Calculations on the gas-phase formation of RhCl(CO)2 and CH3CHCH2 from Rh(CH2CHCH2)(CO)2 and HCl by protonolysis with ωB97X-D3(BJ) yield a ΔS of reaction at 1 bar and 298 K of 46.2 J/(mol K) and a ΔZPVE from reactants to products of 8.6 kJ mol⁻¹. Calculations on the formation of the weakly bound complex SnH2⁺ plus free OH and 2 outgoing electrons by electron impact on gas-phase SnH2(OH) with r2SCAN-D4//ωB97X-D3(BJ) (remark: not checked against measurements) yield a reaction threshold energy from thermochemistry at 0 K of 10.67 eV. Calculations on polar orthorhombic (Pca21) HfO2 with Mg on 3.12% of the cation sites and compensating vacancies on 1.56% of the O sites (clamped to the polar phase's (111) plane at -2% biaxial strain, in its own lowest orientation, one quasi-random Hf31MgO63 cell) with DFT (PBEsol) (remark: not checked against measurements) yield an energy relative to the polar orthorhombic Pca2_1 film of 0.0 meV per formula unit. With r2SCAN+rVV10//rev-vdW-DF2, we obtain for RuF(ads) → Ru(ads) + F(ads) on I-covered Ru(0001) (5.9 I atoms/nm²) (slab area 1.02 × 10⁻¹⁴ cm² per cell) (remark: the same calculation in rev-vdW-DF2 missed its lab check on clean surfaces' barriers; the barrier may be too high, as the path starts above the reactants' lowest state) an activation energy from the adsorbed reactant of 0.64 eV, an Ea,rev (from separately adsorbed products) of 0.58 eV and a ΔETS relative to the clean surface (gas-phase reference for both) of 0.32 eV.